{"formula": "Bi1 Se1 Sn1", "sg": "P3m1, no. 156", "case": "neutral bismuth vacancy (next to 3 Bi and 3 Se), 24-atom cell, from the pure elements", "xc": "r2SCAN meta-GGA", "remark": "doubtful: it includes the strain energy of another functional's geometry", "formation energy [eV]": 1.11}
{"formula": "Al1 Te2 Zr6", "sg": "P31m, no. 157", "case": "neutral tellurium self-interstitial, 27-atom cell, from the pure elements", "xc": "r2SCAN meta-GGA", "formation energy [eV]": 3.23}